1. Si(100) 2×1 with both atoms of every dimer bearing one F, etch step (*Si)GeF3 + HF(g) → *SiH + GeF4(g) (HF breaking the last Ge-Si back bond; once the site has reacted with 2 F2; Ge in place of the reacting Si atom), 1.18 nm² cell: r²SCAN+rVV10 (remark: not checked against measurements) binding energy of the reactant on the surface before reaction (negative if bound) -0.43 eV, E_rxn, isolated reactants to isolated products 0.11 eV, energy of the adsorbed products relative to the separated reactants, before desorption -0.41 eV, desorption energy of the gaseous reaction product 0.53 eV
2. amorphous SiO2 with a surface F coverage of 4.1 nm⁻², etch step (*O)2SiF2 + COF2(g) → (*O)SiF3 + *OCOF (COF2 breaking the Si-O back bond), at the Si that starts bonded to F at 1.56, F at 1.58, O at 1.60 and O at 1.61 Å, whose 1.61 Å bond breaks, 1.45 nm² cell: rev-vdW-DF2//r²SCAN+rVV10 (remark: not checked against measurements; one patch of a glass that a learned potential made; one site of one small amorphous model; the surface is metastable, as it has a lower form) initial-state adsorption energy E_ad (negative for binding) -0.30 eV, E_rxn (product minus isolated reactants) -0.09 eV, E(product) − E(separated reactants) at the best site found -0.40 eV